DFT results

crystal	symmetry	case	theory	remark	result	expt.
VAl	P4/mmm	-	Meep, on r²SCAN	-	wire-grid PER at 248 nm 27.1 dB; optical transmission through the wire-grid polarizer (WGP) at 248 nm 44 %	-
Fe5Sn2B	I4/mcm	-	r²SCAN	-	cell volume per atom 13.7 Å³/atom	-
HfMoO4	C2/m	-	GGA-PBEsol	-	theoretical density 8.33 g/cm3; density of states at the Fermi level 0.17 per eV per atom	-
HgCdPCl	Pna21	-	HSE06 with spin-orbit coupling	-	difference between the direct and fundamental band gaps (HSE06+SOC) 0.00 eV; HSE06 band gap reduction due to spin-orbit coupling -0.01 eV	-
CaZn3O4	Cm	-	r²SCAN	-	E_f -1.93 eV per atom	-
MgAlCrO4 spinel	Imma	-	r²SCAN	-	thermal-conductivity-weighted median phonon mean free path at 300 K from r2SCAN BTE calculations 133.2 nm; four-phonon contribution to the total scattering rate of heat-carrying phonons at 300 K (BTE, r2SCAN) 2.1 %	-
FeB2 (iron diboride)	Pnma	-	r²SCAN	-	r2SCAN-BTE κl ∥ a at 300 K 50.64 W/m-K; lattice thermal conductivity along the b axis at 300 K (BTE, r2SCAN) 57.04 W/m-K; κph ∥ c (300 K, BTE, r2SCAN) 51.64 W/m-K; thermal-conductivity-weighted median phonon mean free path at 300 K from r2SCAN BTE calculations 79.8 nm; isotopically pure average lattice thermal conductivity at 300 K (r2SCAN, BTE) 55.89 W/m-K; four-phonon contribution to the total scattering rate of heat-carrying phonons at 300 K (BTE, r2SCAN) 2.2 %	-
LuAl(BO3)2	R-3	-	HSE	-	total magnetic moment per atom 0.00 μ_B/atom	-
ZnGa4Sb4Te	R3m	-	r²SCAN+rVV10	-	shear modulus of elasticity 33 GPa; Young's modulus (Y) 82 GPa	-
CaLu2O4	Pnma	-	r²SCAN	-	maximum acousto-optical figure of merit n⁶p²/(ρv³) for longitudinal sound waves 1.17 10⁻¹⁵ s³/kg; max. Brillouin FOM (n⁷p²/ρv) 40.3 10⁻⁹ m² s/kg; dn_avg/dP 2.91 10⁻³ per GPa; max. stress optical coefficient (SOC) 1.96 per TPa	-
SrHgAl	Pnma	-	r²SCAN	-	shear modulus of elasticity 29 GPa; Young's modulus (Y) 72 GPa	-
Zr2Nb2C3	R-3m	spin-orbit: if heavy	r²SCAN	-	ω_log (r2SCAN, with any SOC correction) 34.8 meV; λep⟨(ħω)²⟩ in r²SCAN, including any correction for spin–orbit coupling 702 meV²; depairing critical current density in the clean limit 0.00 MA/cm²	-
ordered PtIn0.5Ga0.5	Pmmn	-	r²SCAN	-	E_f -0.68 eV per atom	-
YAlC	Cmcm	-	r²SCAN	-	r2SCAN resistivity of a square wire of width 8 nm at 300 K, including any spin-orbit correction 41.1 μΩ cm; electron transport relaxation time τtr at 300 K (Drude model, r2SCAN, incl. any SOC correction) 28.8 fs; ρph(77 K) from Ziman's formula (r2SCAN, with any SOC correction) 1.87 μΩ cm; plasma frequency (r2SCAN, with any SOC correction) 2.77 eV; d ln ρe-ph/dT at T = 300 K (r2SCAN, SOC-corrected where applicable) 0.459 % per K; resistivity anisotropy ρ_max/ρ_min 2.29	-
ordered Cd0.8Zn0.2Te	R3m	-	DD-r²SCANH with spin-orbit coupling	-	DD-r2SCANH minimum direct gap minus fundamental gap 0.00 eV	-
InWO4	P-1	-	r²SCAN	-	theoretical density 8.41 g/cm3; energy above the convex hull of competing phases 45 meV atom⁻¹; cohesive energy 5.66 eV per atom	-
Ba2VN3	Cmce	-	the Bethe-Salpeter equation (on r²SCAN's bands)	-	BSE binding energy of the lowest singlet exciton 0.275 eV; exciton singlet–triplet splitting 35.9 meV; polarization-maximized oscillator strength of the lowest bright excitonic transition 3.133 per nm³; total oscillator strength per unit volume of the lowest-energy bright exciton 1.04 per nm³; energy difference ΔE between the first non-dark singlet state and the lowest singlet state 218 meV; energy of the first bright exciton relative to the lowest singlet exciton 218 meV	-
D023 zirconium trialuminide	-	-	r²SCAN	-	shear modulus of elasticity 92 GPa; Young's modulus (Y) 215 GPa	Young's modulus 196 GPa (tetragonal)
FeSO4 (ferrous sulphate)	Pnma	-	r²SCAN+U	-	largest atomic magnetic moment 3.44 μB; μ0M 0.00 T; lowest energy among non-FM spin configurations, referenced to FM -4 meV per magnetic atom	FeSO4 (orthorhombic, Cmcm): ordered moment 4.1 μB (for Fe, 4.2 K)
InMoO3	P-1	-	r²SCAN+U	-	dω/dP of the highest-frequency Γ-point mode 7.20 cm⁻¹ per GPa; Grüneisen parameter γ of the highest Γ-point mode 1.30; Raman pressure coefficient ∂ω/∂p (highest-frequency Raman line) 7.20 cm⁻¹ per GPa; B (hydrostatic compression) 124 GPa; highest Γ-point phonon frequency without LO–TO splitting 688 cm-1	-
TiVO3	R-3	temperature: 300	HSE	-	HSE06-BTE ratio of four-phonon to total scattering for heat-conducting modes at T = 300 K 3.5 %; Λ at κ_cum/κL = 0.5 (HSE06 phonon BTE, 300 K) 59.8 nm	-
Li2HgBi(331) surface	F-43m	-	r²SCAN+rVV10	perhaps lowered by a distortion	specific surface energy 0.05 J/m^2	-
double perovskite Sr2CaUO6	-	-	Boltzmann equation in r²SCAN	-	relative coherence contribution to the lattice thermal conductivity at 300 K (BTE, r2SCAN) 12.50 %; r2SCAN Boltzmann-transport lattice thermal conductivity anisotropy (highest/lowest direction) at 300 K 1.18; minimum over directions of the lattice thermal conductivity κl at 300 K from r2SCAN Boltzmann transport 2.73 W/m-K; r2SCAN average phonon linewidth-to-frequency ratio at 300 K 3.4 %; r²SCAN-calculated mean κph at 300 K 2.96 W/m-K	-
FeNi6Ge	Fm-3m	double counting: fixed, bands: r2scan, kelvin: 600	r²SCAN+DMFT at 600 K with a fixed double counting, paramagnetic, with an assumed rate for phonons	-	DMFT resistivity at 600 K 128 μΩ cm; thermopower at 600 K from DMFT 10.8 μV/K	-
Li4Ni3Ti5O16	P21	-	r²SCAN+U	-	shear modulus of elasticity 69 GPa; Young's modulus (Y) 175 GPa	-
ordered Hf0.5Zr0.5O2	P21/c	-	r²SCAN	-	E_f -3.72 eV per atom	-
pyrophanite (MnTiO3)	R-3	(0001) surface	r²SCAN+U	-	ionization potential (IP) 4.62 eV	-
Li2RuO3 (lithium ruthenate)	C2/m	-	r²SCAN	-	bulk modulus 130 GPa	-
MgZrO3 (magnesium zirconium trioxide)	R-3	temperature: 900, bands: hse06, carriers: holes, doping: 19	strained cells' stresses (r²SCAN)	-	AMSET input longitudinal modulus 258 GPa	-
ZnAlPS	R3m	-	HSE	-	calculated smallest direct gap 3.14 eV	-
InGa2N3	Cmc21	-	r²SCAN	without LO-TO splitting	highest Γ-point phonon frequency 669 cm-1	-
MgMo2O4	Fd-3m	double counting: following, kelvin: 600	r²SCAN+DMFT at 600 K	-	percentage of magnetic-ion-derived states at the poorer edge of the DMFT gap Eg, reported as 0 if Eg is zero or set by a wide band 0.00 %	-